Calculated properties

| Crystal | System | Theory | Remark | log10 θeq of the intact molecule at 250 °C, neglecting reactions |
|---|---|---|---|---|
| a-SiO2 with an OH site density of 4.1 sites/nm² | SiH2I2 adsorbed, 1.45 nm² cell, gas at 10 Pa | transition-state theory on ωB97M-V//r²SCAN+rVV10 | not checked against measurements; one patch of a glass that a learned potential made; the slab has a lower form | -6.4 |
| bare W(110) | tricarbonyl(trimethylenemethane)ruthenium adsorbed on a full inhibitor layer of pyridine (bound by pyridine → C5H4N* + ½ H2; 4.7 per nm²), less one molecule per cell,, 1.48 nm² cell, gas at 10 Pa | transition-state theory on rev-vdW-DF2//r²SCAN+rVV10 | not checked against measurements; with estimated vibrations | -8.0 |
| amorphous Si3N4 with 4.3×10¹⁴ cm⁻² NH2 and 4.3×10¹⁴ cm⁻² NH | tricarbonyl(trimethylenemethane)ruthenium adsorbed on a full inhibitor layer of butanal (bound by butanal → C4H8O*; 0.9 per nm²), 1.16 nm² cell, gas at 10 Pa | transition-state theory on optB88-vdW//r²SCAN+rVV10 | not checked against measurements; one patch of a glass that a learned potential made; the slab has a lower form; with estimated vibrations | -5.7 |
| a-Al2O3 with an OH site density of 7.2 sites/nm² | tricarbonyl(cycloheptatriene)molybdenum adsorbed on a full inhibitor layer of ethanol (bound by EtOH + OH* → C2H5O* + H2O; 5.4 per nm²), 1.11 nm² cell, gas at 10 Pa | transition-state theory on ωB97M-V//r²SCAN+rVV10 | not checked against measurements; one patch of a glass that a learned potential made; the slab has a lower form; with estimated vibrations | -7.5 |